Calculated properties

Compound	Case	Theory	Remark	Result
the reaction N2H4* → 2 NH2* on Ru(10-15) precovered with 1.8 acac per nm²	1.69 nm² cell, acac: acetylacetonate	rev-vdW-DF2	this method missed its lab check on clean surfaces' barriers	activation energy from the adsorbed reactant 0.42 eV; reverse activation barrier from the separately adsorbed products 2.54 eV
decomposition of surface-bound SiH2Cl2 to surface-bound SiHCl2 and H on Si-terminated IrSi(011) (b < a < c) bearing an Si precoverage of 7.6 per nm²	1.57 nm² cell	r2SCAN+rVV10//rev-vdW-DF2	the same calculation in rev-vdW-DF2 missed its lab check on clean surfaces' barriers	activation energy from the adsorbed reactant 0.16 eV; apparent activation barrier, referenced to the gas-phase reactant -0.30 eV; TS energy shift, covered minus clean surface, gas-referenced 0.21 eV
splitting of surface-bound SiH4 into adsorbed SiH3 and one hydrogen adatom on the silicon-terminated (10-12) face of TaSi2 precovered with 6.5 iodine atoms per square nanometer	1.53 nm² cell	optB88-vdW//rev-vdW-DF2	the same calculation in rev-vdW-DF2 missed its lab check on clean surfaces' barriers; the surface itself rearranges; an adsorbed state may be short-lived; the barrier may be far too high, as the path may not begin at the reactant's lowest pose; the layer rearranges into a higher form than its reference, and a lower one may exist; the search may have missed a lower arrangement of the layer; getting through the layer probably has a higher barrier	activation energy from the adsorbed reactant 1.27 eV
Al(C2H5)3* → Al(C2H5)2* + C2H5* over IrAl(110) terminated by Al and Ir, F precoverage 9.8 nm⁻²	1.02 nm² cell	RPBE//rev-vdW-DF2	the surface itself rearranges; an adsorbed state may be short-lived; it may split as it lands; the layer has a lower arrangement that the search missed; the saddle has no imaginary mode on a rigid slab; the search may have missed a lower arrangement of the layer; may include a further rebuilding of the surface	activation energy from the adsorbed reactant 0.02 eV
C2H5* → C2H4* + H* on Rh(100)	-	r2SCAN+rVV10//rev-vdW-DF2	the same calculation in rev-vdW-DF2 missed its lab check	activation energy from the adsorbed reactant 0.21 eV
reaction Pt(CH2CHCH2)2* → Pt(CH2CHCH2)* + CH2CHCH2* on Si-terminated PtSi(011) (axes b < a < c) precovered with 2.5 H per nm²	1.58 nm² cell	RPBE//rev-vdW-DF2	the saddle is mainly another motion than the bond's breaking	activation energy from the adsorbed reactant 0.25 eV; apparent activation barrier, referenced to the gas-phase reactant -2.05 eV; TS energy shift, covered minus clean surface, gas-referenced -0.03 eV
reaction Al(N(CH3)2)3* → Al(N(CH3)2)2* + N(CH3)2* on Al-terminated RuAl(100) precovered with 1.9 dmbd per nm²	1.61 nm² cell, dmbd: 2,3-dimethylbutadiene	optB88-vdW//rev-vdW-DF2	the same calculation in rev-vdW-DF2 missed its lab check on clean surfaces' barriers; the layer rearranges into a higher form than its reference, and a lower one may exist	activation energy from the adsorbed reactant 1.56 eV; apparent activation barrier, referenced to the gas-phase reactant 0.61 eV
elementary step AlH2(CH3)* → AlH2* + CH3* over Al/Cu-terminated η2-CuAl(001) with lattice axes ordered b < c < a	-	r2SCAN+rVV10//rev-vdW-DF2	the same calculation in rev-vdW-DF2 missed its lab check	activation energy from the adsorbed reactant 0.80 eV; apparent activation barrier, referenced to the gas-phase reactant -1.67 eV
breakdown of surface-bound Al(CH3)2Cl to adsorbed Al(CH3)Cl and CH3 fragments on Al-terminated θ-CuAl2(001) precovered with 8.2 × 10¹⁴ Cl atoms/cm²	1.46 nm² cell	RPBE//rev-vdW-DF2	the surface itself rearranges; the layer rearranges into a higher form than its reference, and a lower one may exist; only an estimate, as no saddle converged; the reactant is unbound in this method, so this means little	activation energy from the adsorbed reactant 3.24 eV
reaction cyclo[CH2CH2CHCHCH]* → CpH* + H* on Al-terminated D023-ZrAl3(110)	-	r2SCAN+rVV10//rev-vdW-DF2	the same calculation in rev-vdW-DF2 missed its lab check	activation energy from the adsorbed reactant 1.21 eV
the reaction NiCp(NO)* → Ni(Cp)* + NO* on Ni/Si-terminated NiSi(111) precovered with 5.2 Cl per nm²	1.16 nm² cell	optB88-vdW//rev-vdW-DF2	the same calculation in rev-vdW-DF2 missed its lab check on clean surfaces' barriers; the layer rearranges into a higher form than its reference, and a lower one may exist; the search may have missed a lower arrangement of the layer	activation energy from the adsorbed reactant 0.57 eV; apparent activation barrier, referenced to the gas-phase reactant -1.31 eV; TS energy shift, covered minus clean surface, gas-referenced 1.26 eV
CH3NC(CH3)(O)O* → CH3NC(CH3)O* + O* on Cu(111)	-	rev-vdW-DF2	this method missed its lab check	activation energy from the adsorbed reactant 0.14 eV
H loss from W(CH3)6* to form W(CH2)(CH3)5* and H* on the Si-terminated (112) facet of tetragonal-phase WSi2 already carrying 14.5 Si adatoms per nm²	1.24 nm² cell	rev-vdW-DF2	this method missed its lab check on clean surfaces' barriers; an adsorbed state may be short-lived; the search may have missed a lower arrangement of the layer; a lower path, on which other bonds change too, may exist; the barrier may be too low, as DFT didn't follow the whole path	activation energy from the adsorbed reactant 2.00 eV
reaction Ti(N(CH3)2)3(Cp)* → Ti(CH3NCH2)(N(CH3)2)2(Cp)* + H* on Si-terminated C54-TiSi2(111) precovered with 2.8 (Cp) per nm²	1.82 nm² cell	rev-vdW-DF2	this method missed its lab check on clean surfaces' barriers	activation energy from the adsorbed reactant 1.03 eV; apparent activation barrier, referenced to the gas-phase reactant 0.34 eV
dissociation of adsorbed COOH into adsorbed CO2 and adsorbed H on the Si-terminated (021) surface of ZrSi2 (c < a < b setting)	-	optB88-vdW//rev-vdW-DF2	the same calculation in rev-vdW-DF2 missed its lab check	activation energy from the adsorbed reactant 0.68 eV
Co–CH3CH(CH3)NC(CH2)NCH(CH3)CH3 bond cleavage, Co(CH3CH(CH3)NC(CH2)NCH(CH3)CH3)* → Co* + CH3CH(CH3)NC(CH2)NCH(CH3)CH3*, on Co/Si-terminated CoSi2 (110)	-	rev-vdW-DF2	this method missed its lab check; the saddle has no imaginary mode on a rigid slab; the barrier may be too low, as DFT didn't follow the whole path	activation energy from the adsorbed reactant 0.87 eV